Computed values

According to DFT (PBEsol), PbGe7 (Pmm2) has a N(E) within ~0.2 eV of E<sub>F</sub> of 0.079 states/eV per atom, a G<sub>Hill</sub> of 35.89 GPa, an E<sub>VRH</sub> of 89.36 GPa, a Poisson's ratio ν<sub>H</sub> in the Hill approximation of 0.245, a polycrystalline longitudinal sound velocity of 4.215 km/s and an isotropic aggregate V<sub>S</sub> of 2.450 km/s.

According to SevenNet-0+D3(BJ) (machine-learned potential), Ta<sub>2</sub>LiKO<sub>6</sub> (R3, No. 146) has an elastic stiffness c11 of 172.9 GPa, an elastic stiffness c12 of 25.74 GPa, an elastic stiffness c13 of 53.84 GPa, an elastic stiffness c33 of 221.5 GPa and an elastic stiffness c44 of 3.90 GPa.

According to DFT-LDA, Al<sub>5</sub>Y<sub>2</sub>N<sub>7</sub> (R-3m, No. 166) (in the Y<sub>2</sub>Sc<sub>5</sub>N<sub>7</sub> lattice) has an effective mass of electrons of 0.43 m₀.

According to r2SCAN meta-GGA, Sn4SSeTe2 (Pm) has a hole conductivity effective mass (directional harmonic mean) of 0.176 m₀.

At the r2SCAN meta-GGA level, ZrHfSiGe (Pmm2) shows a formation energy per atom of -0.53 eV per atom.

According to PET-OMAD-S (machine-learned potential), TaHfCN (Pmm2, No. 25) has an E − E(P3m1 order, 25% unlike pairs) of -4.293 meV per atom.

At the DFT-LDA level, Zn2GeSiN4 (P21) (+0.5% biaxial strain in the (001) plane) shows a V/N of 10.6 Å³/atom.

At the PET-OMAD-S (machine-learned potential) level, NbCrAlC (P-6m2) (+2.4% biaxial strain in the (11-20) plane) shows a V/N of 13.0 Å³/atom.

At the PBE+D3(BJ) level, PbCdSi<sub>2</sub>O<sub>7</sub> (C2, No. 5) shows a V/N of 12.8 Å³/atom.

At the r2SCAN meta-GGA level, HfZr2TiN4 (Pmm2) shows a calculated band-gap energy of 0.00 eV.

According to rigid-ion Morse (force field), GeSi2O6 (C222) (+0.8% biaxial strain in the (010) plane) has an energy difference ΔE with respect to the unstrained lattice of 1.072 meV per atom and an average of the two in-plane principal stresses (tension taken as positive) of 1.448 GPa.

At the PET-OMat-S (machine-learned potential) level, NiTi<sub>2</sub>HfSi<sub>4</sub> (Pm, No. 6) shows a lowest optical phonon frequency at Γ (imaginary shown as negative) of 111.5 cm^-1.

According to DFT (PBE), Ta2VNbO10 (Amm2) (at 20 GPa) has a cell parameter a of 6.636 Å, a lattice constant b of 6.686 Å, a length of lattice vector c of 8.664 Å, a mass density of 5.751 g cm⁻³, an average nearest-neighbor distance ⟨d<sub>NN</sub>⟩ of 1.790 Å and a shortest Ta–neighbor distance in the first coordination shell of 1.826 Å.

At the RPBE level, Ni8In3Bi (P-6m2) (at 6 GPa) shows a N(E) within ~0.4 eV of E<sub>F</sub> of 0.701 states/eV per atom.

At the DFT (PBE) level, alpha-ScHO<sub>2</sub> (Pnma, No. 62) shows a V/N of 10.1 Å³/atom.

According to DFT (PBE), Ti<sub>3</sub>HfS<sub>4</sub>O<sub>4</sub> (Cmmm, No. 65) has a formation energy per atom of -2.05 eV per atom.